Q: What does r2SCAN give for BaO6OsPb in No. 149?
A: The hole mass (in the ab plane) is 1.1 m_e and the hole mass (along c) is 15 m_e.

Task: estimate the r²SCAN+rVV10 result for C10H12Cl4MnN2 in No. 2.
Answer: hole mass (at 17° from [1−1−1]) 22 m_e

Experimentally, O2Ti (anatase, I41/amd) has a hole mass of 0.8 m_e.
Q: What does r2SCAN give for O2Ti in No. 139?
A: The hole mass (in the ab plane) is 0.98 m_e and the hole mass (along c) is 4.3 m_e.

Task: estimate the r2SCAN result for K2ThF6 in Immm.
Answer: hole mass (along b) 6.7 m_e, hole mass (along c) 15 m_e and hole mass (along a) 16 m_e

Task: estimate the r²SCAN+U result for AlCoLi4O6 in No. 5.
Answer: hole mass (at 15° from [101]) 2.1 m_e, hole mass (along b) 4.3 m_e and hole mass (at 14° from [10−1]) 5.5 m_e

Task: estimate the r2SCAN result for gamma′-O5V2 in No. 62.
Answer: hole mass (along b) 1.6 m_e, hole mass (along c) 3.5 m_e and hole mass (along a) 4.3 m_e

Q: What does r2SCAN give for F9Pb2Rb3Sr in No. 164?
A: The hole mass (in the ab plane) is 1.0 m_e and the hole mass (along c) is 1.2 m_e.

Task: estimate the r²SCAN+rVV10 result for AuBr2K3 in No. 139.
Answer: hole mass (in the ab plane) 3.2 m_e